Calculated properties

* cubic In2O3, In-site vacancy (VIn), charge -2, spin 1/2, on the In site with 6 O at a mean 2.19 Å, about C1 symmetry, nucleus: In with 6 O at 2.13 to 2.23 Å, 4.71 Å from the atom with the most spin: DD-PBE0 on HSE06 geometries (remark: this charge is never the stable one) ¹¹⁵In nuclear quadrupole coupling constant -100 MHz, spin density integrated over the atom's Voronoi cell 0.000 electrons